{"formula": "hydrogen-passivated Si0.5Ge0.5(100)-2×1 surface (one H on each dimer atom)", "case": "surface Si atom (bonded to H, Si and Ge, and to Cl of the adsorbate; level with the adsorbate-free surface's top heavy atom) beside reacted GeCl4 (split into Cl3Ge (on Ge) and Cl (on Si)), adsorbed at a surface density of 0.82 × 10¹⁴ per cm²", "xc": "r2SCAN+rVV10", "remark": "one random arrangement of the alloy; other products may be lower", "Si-H bond distance [Å]": 1.49, "internuclear distance of the silicon-silicon bond [Å]": 2.34, "Si-Ge bond distance [Å]": 2.40, "surface–adsorbate Si–Cl bond length [Å]": 2.07}
{"formula": "GaAs (F-43m) with Be on 3.7% of the Ga sites (8.1×10²⁰ cm⁻³)", "case": "periodic array of neutral dopants, at the undoped r2SCAN lattice, no spin-orbit coupling", "xc": "r2SCAN", "remark": "the same calculation in HSE06 missed its lab check", "computed doping-induced band gap change between the host-like band edges [eV]": 0.028}
{"formula": "carbon", "sg": "Fd-3m", "case": "(111) biaxial tension, equal in-plane strains, zero out-of-plane normal stress", "xc": "RPBE", "remark": "not checked against measurements", "first-peak true stress of the perfect crystal in biaxial tension [GPa]": 89.9, "biaxial engineering strain at peak stress [%]": 20}
{"formula": "clean TiN(100) slab", "case": "surface Ti atom (bonded to 5 N, and to C of the adsorbate; 0.1 Å below the adsorbate-free surface's top heavy atom) beside intact adsorbed AlEt3, adsorbed at a surface density of 0.86 × 10¹⁴ per cm²", "xc": "r2SCAN ΔSCF on r2SCAN+rVV10 geometries", "remark": "its lab check passed, but had no case like this", "Ti 2p3/2 CLS relative to the substrate component [eV]": 0.05, "Ti 2p3/2 initial-state shift vs. the substrate line [eV]": 0.12, "final-state term of ΔE_B(Ti 2p3/2) relative to the substrate peak [eV]": -0.07}
{"formula": "dissociation step *CHNH → *CH + *NH on the (111) facet of Ni", "xc": "optB88-vdW//rev-vdW-DF2", "remark": "the same calculation in rev-vdW-DF2 missed its lab check", "E_a from the adsorbed reactant [eV]": 0.85}
{"formula": "the reaction SiCl3N(CH3)2* → SiCl2N(CH3)2* + Cl* on Co/Si-terminated CoSi2(110)", "xc": "harmonic transition-state theory on RPBE//rev-vdW-DF2", "remark": "the reactant is unbound in this method, so this means little", "log10 of the forward rate constant in s⁻¹ at 200 °C": 2.3, "log10 of the forward rate constant in s⁻¹ at 300 °C": 3.8, "log10 of the forward rate constant in s⁻¹ at 400 °C": 4.9}
{"formula": "gas-phase dissociative ionization e⁻ + SnH3(vinyl) → SnH3 + C2H3⁺ + 2 e⁻", "xc": "ωB97M-V//ωB97X-D3(BJ)", "remark": "not checked against measurements", "thermochemical reaction threshold ΔE(0 K) [eV]": 11.67}
{"formula": "clean Mo(110)", "case": "Ru atom (in C5H5Ru; bonded to 5 C, and to 4 Mo of the surface) of the adsorbed product of the step RuCp2 → Ru(C5H5)* + C5H5*, adsorbed at a surface density of 0.89 × 10¹⁴ per cm²", "xc": "RPBE ΔSCF on r2SCAN+rVV10 geometries", "remark": "not checked against measurements; the product may have lower forms; less sure for a transition metal in a compound", "core-level Ru 3d5/2 binding-energy shift (relative to Ru bonded to 10 C in gaseous RuCp2, after adding the adsorbate-free surface's work function) [eV]": -1.64}
{"formula": "CO on Ru(0001)-(1×1)-H with H in fcc hollow sites", "case": "non-dissociative adsorption, θ = 0.99 nm⁻²", "xc": "r2SCAN+rVV10", "shortest C-Ru bond length between adsorbate and surface [Å]": 1.84, "largest-magnitude change in C-O bond length on adsorption (signed) [Å]": 0.021}
{"formula": "unimolecular decomposition of gaseous Fe(C6H6)⁻ to C6H6 and the atomic anion Fe⁻", "xc": "ωB97M-V//ωB97X-D3(BJ)", "remark": "not checked against measurements; unsure, as CCSD(T) disagrees; a ground state's spin is unsure; spin-contaminated", "ΔE_diss(0 K) [eV]": 0.42}
{"formula": "a-Nb2O5", "case": "one Ne atom, most stable location in one simulation box, center-to-nearest-atom distance in undisturbed glass: 2.75 Å, shortest contact: Ne···O 2.81 Å", "xc": "r2SCAN on r2SCAN+rVV10 geometries", "remark": "not checked against measurements; a learned potential made the glass", "solution energy E_sol (gas-phase reference, negative = bound) [eV]": -0.02}
{"formula": "near-interface trivalent silicon (two N back bonds, one O back bond), Si2N2O on Si(001)", "case": "3.4 Å into the amorphous Si2N2O from interface 2, total charge 0, reaction: Si-H + HF → Si-F + H2", "xc": "r2SCAN", "remark": "one path at one site in one model; not checked against measurements", "energy of the transition state relative to the final state [eV]": 2.21}